At the HSE06 ΔSCF on r²SCAN+rVV10 geometries level, a Cl atom (in AlCl2; bonded to Al) of reacted AlCl3 (split into AlCl2 (on Hf and O) and Cl (on Hf)) on hydroxylated m-HfO2(001) at a bridging OH coverage of 7.6 nm⁻² (surface coverage 0.95 nm⁻²) (remark: not checked against measurements; other products may be lower) shows a Cl 2p3/2 binding energy shift relative to Cl bonded to Al in gas-phase AlCl3 of -2.91 eV.
According to RPBE ΔSCF on r²SCAN+rVV10 geometries, a Cl atom (bonded to In, and to Ti of the surface; one of 3 alike) of intact adsorbed InCl3 on clean TiN(100) (surface coverage 0.86 nm⁻²) (remark: not checked against measurements; partly dissociated, with a bond stretched by over 18%) has a Cl 2p3/2 binding energy shift relative to Cl bonded to In in gas-phase InCl3 (work function of the adsorbate-free surface added) of -4.76 eV.